Calculated properties

Formula & Symmetry & Functional & Largest instantaneous local magnetic moment along one axis from DMFT [Bohr magnetons] & Largest long-time local moment (z component, paramagnetic DMFT) [Bohr magnetons] & DMFT band gap in the paramagnetic phase [eV] \\
\hline
Fe2Ge3O8 & C2/m & PBEsol+DMFT at 600 K, paramagnetic & 3.89 & 3.88 & 2.45 \\